Crystal & Space group & System & Functional & Remark & Result \\
\hline
HfTiVN3 & No. 156 & +1.6% equibiaxial strain in (10-10), other strain components zero & PET-OMat-S (machine-learned potential) & - & energy relative to the unstrained cell 8.723 meV/atom; mean in-plane stress, positive in tension 8.310 GPa \\
GeSi2O6 & C222 & +2% uniaxial strain along [100] & PBE & - & energy relative to the unstrained cell 2.114 meV/atom; uniaxial stress, positive in tension 2.346 GPa \\
YGaAlN3 & No. 44 & +2.4% equibiaxial strain in (001), other strain components zero & PET-OMat-S (machine-learned potential) & - & energy relative to the unstrained cell 16.88 meV/atom; mean in-plane stress, positive in tension 9.613 GPa \\
cubic Ba2BiSbO6 & - & uniaxial strain ∥ [111]: +1% & SevenNet-0 (machine-learned potential) & - & energy relative to the unstrained cell 0.598 meV/atom; uniaxial stress, positive in tension 1.168 GPa \\
PdCo & No. 166 & (0001) plane strained biaxially by -0.75% & MACE-MPA-0 (machine-learned potential) & not the ground state & energy relative to the unstrained cell 1.838 meV/atom; mean in-plane stress, positive in tension -2.982 GPa \\
graphite (C) & No. 194 & (0001) plane strained biaxially by +1% & rev-vdW-DF2 & - & energy relative to the unstrained cell 6.307 meV/atom; mean in-plane stress, positive in tension 11.84 GPa \\
TiVFe2 & No. 123 & uniaxial strain ∥ [001]: +3.6% & MACE-MPA-0 (machine-learned potential) & - & energy relative to the unstrained cell 9.315 meV/atom; uniaxial stress, positive in tension 6.559 GPa \\
MgZnO2 & Pmn21 & +1.6% biaxial strain in the (001) plane, other dimensions held & rigid-ion Morse (force field) & - & energy relative to the unstrained cell 5.747 meV/atom; mean in-plane stress, positive in tension 4.677 GPa \\